DyBiSe3 (Pnma, No. 62)
functional: r2SCAN+rVV10
area-weighted mean surface energy from the Wulff construction: 0.49 J/m2
fraction of the Wulff shape covered by the predominant {hkl} family: 37 %
equilibrium morphology flatness: 1.06
degree of elongation of the equilibrium particle shape: 1.49
equilibrium morphology sphericity: 0.88
formation energy E_f of 5 nm NPs: -1.156 eV atom⁻¹

Ni4GeSi3(012) (P21/m, No. 11)
functional: r2SCAN meta-GGA
remark: on (012), nearest to Si
r2SCAN H2S* dissociation barrier: 0.09 eV
energy of the H2S dissociation transition state with the r2SCAN functional: -0.323 eV

MnGe2Se4 (C2/m, No. 12)
functional: r2SCAN+rVV10
interlayer slip barrier per unit area: 1.83 meV/Å²
sliding barrier ΔE_slide (larger value if there are two inequivalent gaps): 1.83 meV/Å²

Ni3Zn (Pm-3m, No. 221)
functional: r2SCAN+rVV10
bulk elastic modulus: 201 GPa

YAl2Si2(10-11) (P-3m1, No. 164)
functional: RPBE
ΔE_H (RPBE): -0.39 eV

Hg2SnSiP4 (I-4, No. 82)
functional: HSE06 hybrid DFT
calculated E_g^dir: 1.20 eV
calculated band gap in the presence of spin-orbit coupling: 1.19 eV
calculated density: 6.03 g/cm³
decomposition energy (negative if stable): 7 meV per atom

MgPtSi(010) (Pnma, No. 62)
functional: RPA, on RPBE's structures
H adsorption energy (RPA): -0.35 eV
adsorption energy of CO in the random phase approximation: -0.54 eV
ΔE_H* − ΔE_CO* at the RPA level: 0.19 eV

PbHg2I6 (C2/c, No. 15)
functional: r2SCAN+rVV10
bulk elastic modulus: 16 GPa

IrCdIn (Pmmm, No. 47)
functional: r2SCAN meta-GGA
net magnetization: 0.00 μ_B/atom

Bi2GeSe4 (R3m, No. 160)
functional: r2SCAN+rVV10
net magnetization: 0.00 μ_B/atom

LaTaN3 (Imma)
functional: r2SCAN meta-GGA
net magnetization: 0.20 μ_B/atom

Hg8Cd3WTe12(011) (P1, No. 1)
functional: r2SCAN+rVV10
remark: perhaps lowered by a distortion
γ_surf: 0.29 J/m2

Pd4AuIn (C2/m, No. 12)
functional: r2SCAN+rVV10
volume: 15.8 A^3/atom

GdInO3 (P63cm)
functional: r2SCANh
calculated bandgap energy: 3.27 eV

Pr2LuBi3 (P-3m1), (10-12) surface
functional: r2SCAN+rVV10
γ_surf: 0.68 J/m2

Pa3Mn2Al3 (Cmcm, No. 63)
functional: r2SCAN meta-GGA
calculated density: 9.06 g/cm³
decomposition energy (negative if stable): 158 meV per atom
cohesive energy E_c: 4.67 eV atom⁻¹
D(E_F): 0.94 per eV per atom

Pd13Te3 (Fd-3m)
functional: r2SCAN meta-GGA
enthalpy of formation: -0.22 eV atom⁻¹

MnAl2Si (P21/c)
functional: r2SCAN meta-GGA
bulk elastic modulus: 130 GPa

InMoO4 (Cmmm, No. 65)
functional: r2SCAN+U
modulus of rigidity (G): 88 GPa
elastic modulus (E): 232 GPa

CaAu6Bi2 (P3m1), (0001) surface
functional: RPBE
ΔE_H (RPBE): 0.07 eV

Pt5CdSi (P4/mmm)
functional: r2SCAN meta-GGA
net magnetization: 0.00 μ_B/atom

FeCrTeO6 (P42nm, No. 102)
functional: r2SCAN+U
calculated density: 5.76 g/cm³
decomposition energy (negative if stable): 2 meV per atom

Tl3HoSe3 (P21/m, No. 11)
functional: HSE06 hybrid DFT
remark: 4f levels left out
calculated bandgap energy: 1.22 eV

Sb4SiSe8(110) (F-43m, No. 216)
functional: r2SCAN+rVV10
γ_surf: 0.28 J/m2